{"compound": "initially clean amorphous InGaZnO4 after adsorption of 12.0 HBr/nm²", "system": "1.16 nm² surface cell", "method": "r²SCAN+rVV10", "remark": "a rebuilt layer, which a real surface needn't reach; from a provisional projection; one patch of a glass that a learned potential made", "mean Br-Zn ICOHP for added Br bonded to 1 Zn [eV]": -2.14, "mean ICOBI per Br–Zn bond, added Br with 1 Zn neighbors": 0.36}
{"compound": "hydroxylated wurtzite ZnO(0001) with 5.6 bridging OH per nm², in which 0.9 OH per nm² have been swapped for Br", "system": "1.08 nm² surface cell", "method": "r²SCAN+rVV10", "remark": "a rebuilt layer, which a real surface needn't reach; from a provisional projection; the polar slab has an unscreened field", "mean Br-Zn ICOHP for added Br bonded to 2 Zn [eV]": -1.15, "mean ICOBI per Br–Zn bond, added Br with 2 Zn neighbors": 0.21}